{"formula": "Ta-Ni-Rh compound Ta2Ni3Rh", "sg": "R-3m, #166", "xc": "r²SCAN", "frequency of the lowest Γ-point optical mode (negative values denote imaginary frequencies) [cm⁻¹]": -26.04}
{"formula": "ThOHCl", "sg": "R-3m, #166", "xc": "r2SCAN+D3(BJ)", "calculated E_g^dir [eV]": 4.463}
{"formula": "tin cadmium selenide SnCd4Se5", "sg": "I-4, #82", "case": "+1% (001) biaxial strain", "xc": "r2SCAN+rVV10+SOC", "calculated E_g^dir [eV]": 1.676}
{"formula": "titanium zirconium vanadium silicide TiZrV2Si2", "sg": "I4mm, #107", "xc": "HSE06", "volume [Å³/atom]": 15.2}